Simulation summary

[optB88-vdW//rev-vdW-DF2] CH3CH(CH2)NC(CH3)NC(CH2)CH2* → CH3C(N)NC(CH2)CH2* + CH3CHCH2* on Cu(111) (remark: the same calculation in rev-vdW-DF2 missed its lab check): transition-state energy relative to the adsorbed reactant = 1.27 eV
[harmonic transition-state theory on RPBE//rev-vdW-DF2] SiI2(ads) → SiI(ads) + I(ads) on NiSi(010) (Ni/Si termination, b < a < c): log10 of the rate constant of the forward reaction in s⁻¹ at 200 °C = 10.7, log10 of the rate constant of the forward reaction in s⁻¹ at 300 °C = 11.0, log10 of the rate constant of the forward reaction in s⁻¹ at 400 °C = 11.3, log10 of the site-normalized backward rate constant in s⁻¹ at unit coverages, 300 °C = 7.2, log10 of the reaction probability per gas-surface collision at 300 °C = 0.0